Simulation summary

Within MACE-MPA-0 (machine-learned potential), a B_N center in Hf4CN in I4_1md, tetragonal (1 in 6) is found to have a substitution energy E_sub of 3.13 eV.
Within HSE06, Zr substituting for Ti in HfTiN2O in I4mm (1 in 5) (remark: doubtful: it includes the strain energy of another functional's geometry) is found to have a substitution energy E_sub of -0.49 eV.
Within PET-OMAD-S (machine-learned potential), a Mo_Sc center in Sc2SbTe in R-3m, rhombohedral (1 in 14) is found to have a substitution energy E_sub of 3.97 eV.
Mn substituting for Ta (next to 3 Nb and 5 W) in Ta3NbW8 in P3m1 (1 in 12) was studied in PBEsol, where its substitution energy E_sub equals 0.59 eV.
An Ir_Co center in TaCoGe in F-43m, cubic (1 in 8) was studied in HSE06, where its substitution energy E_sub equals -0.83 eV.
A Zn_Ga center in In2GaP3 in Pmn2_1, orthorhombic (1 in 4) was studied in MS0 (remark: doubtful: it includes the strain energy of another functional's geometry), where its substitution energy E_sub equals 1.14 eV.
Within r²SCAN, a Cd_Mg center (site 1 of 3) in SrMg6Ga2 in P4/mmm, tetragonal (1 in 24) is found to have a substitution energy E_sub of -0.32 eV.
Ge substituting for Sb in Pd7SnSb2 in Fmmm (1 in 6) was studied in r²SCAN, where its substitution energy E_sub equals -0.08 eV.